* H as an interstitial at the interface of TiN(111) on Si(111), 1.95×10¹⁴ per cm²: HSE06 (remark: another sort of site lies lower; the contact is strongly strained; an idealized interface; the same calculation in r2SCAN failed its lab check) segregation energy from bulk Si -2.40 eV, energy of segregation to the interface from within TiN -3.27 eV, E(impurity in TiN) − E(impurity in Si) 0.87 eV
* Al0.8125Ga0.1875P/Al0.8125Ga0.1875As0.375P0.625 on GaP(110): HSE06+SOC Ec(Al0.8125Ga0.1875As0.375P0.625) - Ec(Al0.8125Ga0.1875P) -0.020 eV, Ev(Al0.8125Ga0.1875P) - Ev(Al0.8125Ga0.1875As0.375P0.625) -0.351 eV, calculated bandgap of Al0.8125Ga0.1875P 2.195 eV, calculated bandgap of Al0.8125Ga0.1875As0.375P0.625 1.824 eV
* MgIr2 on top of 6H-SiC(0001): r²SCAN with HSE06 band edges (remark: this method failed its lab check) n-type barrier height 1.37 eV, p-type barrier height 1.54 eV
* MgIn on top of SiGe(110): r2SCAN interface energy per unit area 0.52 J/m^2
* Ru2Si on top of Si(111), with Hf segregation: r²SCAN with HSE06 band edges (remark: this method failed its lab check) n-type barrier height 0.50 eV, p-type barrier height 0.62 eV
* TiCu2Al on GaAs(001): r2SCAN interface energy per unit area 0.85 J/m^2
* Sr4P2O(001) with a Ge2As2Te5(0001) overlayer: r²SCAN+rVV10 with HSE06 band edges Ev(Ge2As2Te5) - Ev(Sr4P2O) 0.30 eV, Ec(Ge2As2Te5) - Ec(Sr4P2O) -1.15 eV
* Pd5In3 on GaN(000-1): r2SCAN interface energy per unit area 1.75 J/m^2
* junction between SiGe (25% Ge) and Ge, coherently strained to (001)-oriented Si0.25Ge0.75: HSE06+SOC Ec(Ge) - Ec(Si0.75Ge0.25) 0.531 eV, Ev(Si0.75Ge0.25) - Ev(Ge) -0.531 eV, calculated bandgap of Si0.75Ge0.25 0.704 eV, calculated bandgap of Ge 0.704 eV
* Fm-3m Rh(111) on P-3m1 HfS2(0001): r²SCAN+rVV10 shortest interatomic distance across the interface 2.23 Å, potential step due to the interface dipole -0.13 eV
* Lu3Si5 on top of ZnO(000-1): r²SCAN with HSE06 band edges (remark: this method failed its lab check) n-type barrier height -0.61 eV, p-type barrier height 3.11 eV
* La2Sb on top of AlN(10-10): r²SCAN with HSE06 band edges (remark: this method failed its lab check) n-type barrier height 2.29 eV, p-type barrier height 3.32 eV
* GeS(100) on top of TlBr(110): r²SCAN+rVV10 work of interfacial separation 0.37 J/m^2, shortest interatomic distance across the interface 3.35 Å, potential step due to the interface dipole -0.16 eV
* tetragonal HfO2(101) with a Ba4Ta2O9(0001) overlayer: r²SCAN+rVV10 with HSE06 band edges Ev(Ba4Ta2O9) - Ev(HfO2) -0.31 eV, Ec(Ba4Ta2O9) - Ec(HfO2) -1.02 eV
* P-62m Yb3Si5(10-10) on Pnma MoO3(100): r²SCAN+rVV10 (remark: this method failed a lab check: work of separation) work of interfacial separation 3.19 J/m^2
* cubic ZnS(110) on top of InGaP2(001) [zincblende (100)]: r²SCAN+rVV10 work of interfacial separation 0.55 J/m^2, shortest interatomic distance across the interface 2.26 Å, potential step due to the interface dipole 0.60 eV
* Ti3Mn deposited on HfO2: r2SCAN (remark: a learned potential made the glass; this method failed a lab check: effective work function on HfO₂) effective metal work function 3.599 eV
* Fm-3m Co2FeAl(111) on P42/nmc HfO2(101): r²SCAN+rVV10 with HSE06 band edges (remark: this method failed a lab check: a barrier's change between two metals on one substrate) n-type barrier height 2.45 eV, p-type barrier height 3.86 eV
* PtSi(110)/Si0.5Ge0.5(111) interface with Ga substituted for Ge or Si, 1.25×10¹⁴ per cm²: r2SCAN (remark: an idealized interface; this method failed its lab check) energy of segregation to the interface from within Si0.5Ge0.5 -0.75 eV, energy of segregation to the interface from within PtSi 0.09 eV, impurity energy difference (PtSi bulk minus Si0.5Ge0.5 bulk) -0.85 eV
* OsAs2(010) with a cubic LaAlO3(110) overlayer: r²SCAN+rVV10 with HSE06 band edges Ev(LaAlO3) - Ev(OsAs2) -2.25 eV, Ec(LaAlO3) - Ec(OsAs2) 1.36 eV
* CuGaSe2(103) with a CuInSe2(103) overlayer, fit 3: HSE06 (remark: not checked against measurements) Ev(CuInSe2) - Ev(CuGaSe2) 0.03 eV, Ec(CuInSe2) - Ec(CuGaSe2) -0.60 eV
* LiPd(0001) on top of GaF3(0001): r²SCAN+rVV10 (remark: this method failed a lab check: work of separation) work of interfacial separation 2.93 J/m^2
* cubic C(111) on top of Rb2PtCl6(111): r²SCAN+rVV10 shortest interatomic distance across the interface 1.81 Å
* BeTe(110) with a cubic CdS(110) overlayer: r²SCAN+rVV10 with HSE06 band edges Ev(CdS) - Ev(BeTe) -1.36 eV
* junction between CdS0.625Se0.1875Te0.1875 and Hg0.6875Mg0.3125S0.375Se0.625, coherently strained to (001)-oriented InP: HSE06+SOC Ec(Hg0.6875Mg0.3125S0.375Se0.625) - Ec(CdS0.625Se0.1875Te0.1875) -0.546 eV, Ev(CdS0.625Se0.1875Te0.1875) - Ev(Hg0.6875Mg0.3125S0.375Se0.625) 0.010 eV, calculated bandgap of CdS0.625Se0.1875Te0.1875 1.434 eV, calculated bandgap of Hg0.6875Mg0.3125S0.375Se0.625 0.899 eV
* single-layer HfSe2 supported on Cd(0001): r²SCAN+rVV10 with HSE06 band edges (remark: this method failed a lab check: a barrier's change between two contacts, against spectra) n-type barrier height 0.199 eV, p-type barrier height 0.938 eV
* Zr3GeO8(001) on top of tetragonal MoO2(001): r²SCAN+rVV10 (remark: this method missed its lab check) out-of-plane static εr of the film 15.7
* junction between In0.1875Al0.75Ga0.0625N and AlGaN (56.25% Al), coherently strained to (10−10)-oriented GaN: HSE06+SOC Ec(Al0.5625Ga0.4375N) - Ec(In0.1875Al0.75Ga0.0625N) 0.302 eV, calculated bandgap of In0.1875Al0.75Ga0.0625N 3.878 eV, calculated bandgap of Al0.5625Ga0.4375N 4.117 eV
* NiGa on 6H-SiC(0001): r²SCAN with HSE06 band edges (remark: this method failed its lab check) n-type barrier height 0.71 eV, p-type barrier height 2.20 eV
* junction between In0.25Al0.3125Ga0.4375As0.6875Sb0.3125 and GaAsSb (68.75% Sb), coherently strained to (110)-oriented InP: HSE06+SOC Ec(GaAs0.3125Sb0.6875) - Ec(In0.25Al0.3125Ga0.4375As0.6875Sb0.3125) 0.112 eV, Ev(In0.25Al0.3125Ga0.4375As0.6875Sb0.3125) - Ev(GaAs0.3125Sb0.6875) -0.407 eV, calculated bandgap of In0.25Al0.3125Ga0.4375As0.6875Sb0.3125 0.988 eV, calculated bandgap of GaAs0.3125Sb0.6875 0.693 eV
* Bi2O2Se(101) with a Ta3N5(023) overlayer: r²SCAN+rVV10 with HSE06 band edges Ev(Ta3N5) - Ev(Bi2O2Se) -0.28 eV
* junction between β-(Al0.75In0.25)2O3 and β-(Al0.125Ga0.875)2O3, coherently strained to (010)-oriented β-Ga2O3: a dielectric-dependent hybrid+SOC (remark: this method failed a lab check: barrier for holes) Ev(β-(Al0.75In0.25)2O3) - Ev(β-(Al0.125Ga0.875)2O3) -0.259 eV